First-principles data

Within r2SCAN meta-GGA, As substituting for C in ScAlCO [R-3m] (1 in 8) (remark: doubtful) is found to have a ΔE_sub of 1.27 eV.